| Crystal | Case | Theory | Remark | Result |
|---|---|---|---|---|
| nitrided SiO2 film on the Si(001) substrate | O atom (bonded to 2 Si at 1.60 to 1.68 Å with an angle of 154°; 2.5 Å from the defect's centre; 0.3 Å into the amorphous SiO2 from the interface) at a regular Si-Si bond with added F (charge -1; 1.2 Å into the Si from the interface) in a stack | PBEsol ΔSCF on HSE06 geometries | atoms' shifts narrowly missed their lab check; one small model of the interface; atoms move off their sites | core-level O 1s binding-energy shift (relative to the same atom without the defect) -0.66 eV; initial-state part of the O 1s shift (relative to the same atom without the defect) -0.66 eV; final-state (screening) part of the O 1s shift (relative to the same atom without the defect) 0.00 eV |
| SiMe3(NEt2) adsorbed on hydroxylated α-Al2O3(0001), with 15.3 bridging OH per nm² | molecular adsorbate, areal density 0.73 nm⁻² | r²SCAN+rVV10 | - | shortest hydrogen bond (O-H···N, from the surface's H to the acceptor) 2.12 Å; largest change in Si-N bond length on adsorption 0.032 Å; largest change in C-N bond length on adsorption 0.018 Å |
| amorphous InGaZnO4 of low density (4.75 g/cm³) | O atom (bonded to 1 In and 2 Zn; 2.94 Å from the defect) at interstitial H (charge -1; as H on metal; nearest metals Zn at 1.7 Å, In at 1.9 Å, In at 3.4 Å, Zn at 3.5 Å and Ga at 3.5 Å) | HSE06 on r²SCAN geometries | such values missed their lab check; a learned potential made the glass; usually not the lowest form at this charge; includes a lasting rearrangement of the glass | quadrupole coupling C_Q of ¹⁷O 5.35 MHz |
| one potassium atom on an unsupported 1H-WSe2 monolayer with a pair of selenium vacancies stacked directly above one another in the two faces | - | HSE06+rVV10 on r²SCAN+rVV10 geometries | the same calculation in r2SCAN+rVV10 missed its lab check; the top is a crossing of two electronic states; the highest hop lies on one face, not in the crossing | energy relative to the free atom (at the transition state for passing through) 3.08 eV; energy relative to an adatom on the pristine sheet (at the transition state for passing through) 4.22 eV |
| C2H6 on the Si-terminated IrSi(011) surface (axes b < a < c) | - | rev-vdW-DF2 | this method missed its lab check | adsorption energy (negative if bound) -0.25 eV; formation energy (against CH4(g) and H2(g)) 0.46 eV |
| amorphous HfO2 with 6.7 OH per nm² | acetic acid adsorbed, 1.19 nm² cell | r²SCAN+rVV10 | one patch of a glass that a learned potential made | change in the cell's dipole moment on adsorption (positive if its positive end points outward) 0.13 e Å; zero-point correction to the adsorption energy 0.02 eV; harmonic entropy of adsorption (250 °C, 1 bar) -178 J/(mol K) |
| isolated Hf⁰–Bi⁰ atom pair | ΔE = E_pair − ΣE_atom, lowest electronic state identified | scalar-relativistic ωB97M-V | not checked against measurements | interaction energy (0.45 Å apart) 7881.3 eV; interaction energy (0.5 Å apart) 5494.9 eV; interaction energy (0.6 Å apart) 2827.2 eV; interaction energy (0.7 Å apart) 1572.2 eV; interaction energy (0.8 Å apart) 915.5 eV; interaction energy (0.9 Å apart) 554.0 eV |
| aqueous conversion of [TiO(H2O)5]²⁺ (octahedral, singlet) to [TiO(H2O)6]²⁺ (pentagonal bipyramidal, singlet) | water in the balanced reaction taken as liquid | ωB97M-V/SMD//B3LYP-D4 with 12 explicit outer waters and a learned potential's vibrations | not checked against measurements; unsure by about 10 kJ/mol | standard Gibbs energy change at 25 °C 41.0 kJ/mol |
| bare W(110) surface | reaction Hf(NEtMe)4 → Hf(NEtMe)3* + NEtMe* (Hf(NEtMe)4 = tetrakis(ethylmethylamido)hafnium) at a full inhibitor layer of butanal (bound by butanal → C4H7O* + ½ H2; 4.0 per nm²), 1.48 nm² supercell | rev-vdW-DF2//r²SCAN+rVV10 | not checked against measurements; from a constrained structure, not a true saddle; the inhibitors move aside, over an unknown barrier | transition-state energy (relative to the separated reactants) 3.77 eV; activation barrier (from the adsorbed state) 4.34 eV; shift of the transition-state energy by the inhibitor (inhibited less uninhibited surface, each at its best site) 6.47 eV |
| β-Ga2O3:Cl (C2/m) with [Cl] = 1.6×10²¹ cm⁻³ (2.78% of the O sites) | neutral impurity under periodic boundary conditions, site surrounded by 3 Ga (1 being tetrahedral), site-symmetry group m (C_s), cell held at the undoped r2SCAN lattice, without spin-orbit coupling | r2SCAN meta-GGA | the same calculation in HSE06 missed its lab check | rise of the absorption edge (undoped host with as many electrons in rigid bands) 1.370 eV; optical effective mass (undoped host with as many electrons in rigid bands) 0.485 m_e; unscreened plasma energy (undoped host with as many electrons in rigid bands) 2.12 eV |
| bare Mo(110) surface | reaction C4H10N* → C4H8 + NH2* at a full inhibitor layer of butylamine (bound by BuNH2 → C4H10N* + ½ H2; 5.9 per nm²), 1.54 nm² supercell | rev-vdW-DF2//r²SCAN+rVV10 | r2SCAN+rVV10 missed its lab check on layers' densities and losses; a lower path may exist | activation barrier 1.55 eV |
| vitreous Hf2Si2O5N2 | reaction Si-O + HF → Si-F + H-O of one molecule with one Si-O bond, at one 1.64 Å bond picked for a low transition state and for a low product, with the attacked Si bonded to 3 O and 1 N, and the leaving O to 1 Si and 2 Hf at angles of 90° and 138° to the bond | PBE0-D3(BJ) on r²SCAN+rVV10 geometries | barely checked against measurements; a learned potential made the glass; other bonds change too; probably about 0.2 eV too low, to judge by coupled cluster on molecules; the search is unsure in glasses with a metal; the attacked bond doesn't fully break | transition-state energy (relative to the free gas and the empty glass) -0.31 eV; activation barrier (from the molecule's lowest state beside the bond) 0.17 eV |